DFT results

## bare (111)-oriented aluminum surface, N atom (in NH; bonded to H, and to 3 Al of the surface) of the adsorbed product of the step NH2* → NH* + H* (earlier: NH2 is adsorbed alone), coverage 0.91 per nm²
r2SCAN ΔSCF on r2SCAN+rVV10 geometries results
remark: its lab check passed, but had no case like this; the product may have lower forms
N 1s BE (vs. EF, one-point calibration to experiment): 397.48 eV